Calculated properties

At the SevenNet-0+D3(BJ) (machine-learned potential) level, S substituting for I (next to 6 Ca) in SrCaNI (P-6m2) (1 in 8) shows a ΔE_sub of 0.33 eV.

According to r²SCAN+rVV10, the N_{Se} defect in Ta₂Se (P4/nmm) (substituted fraction x = 1/8) has a ΔE_sub of -0.14 eV.

At the DFT (LDA) level, Rb substituting for K (site 2 of 2) in K2PbHgCl6 (R3) (1 in 6) (remark: doubtful: it includes the strain energy of another functional's geometry) shows a ΔE_sub of -0.05 eV.

According to PET-OMat-S (machine-learned potential), the Pb_{Ga} defect in Cu₂Ga₂S₃Te (C2) (substituted fraction x = 1/8) has a ΔE_sub of 1.16 eV.